DFT results

Task: estimate the PET-OMat-S (machine-learned potential) result for Cs2PbGeIBr5 in I4mm.
Answer: E_f -1.29 eV atom⁻¹